Computed values

Compound  Case  Theory  Remark  Adsorption energy before reaction (negative if bound) [eV]  Reaction energy ΔE_r from the isolated reactants to the product [eV]
Si(100) 2×1 with both atoms of every dimer bearing one H  etch step Cl2(g) → Cl (on its neighbour Si) + Cl (on the site's own Si), with the surface's Si-Si (the named bond) parted (the first reaction of Cl2 near the Si-Si dimer bond of (*Si)2(*SiH)SiH), 1.18 nm² surface cell  RPBE//r2SCAN+rVV10  not checked against measurements  0.15  -2.60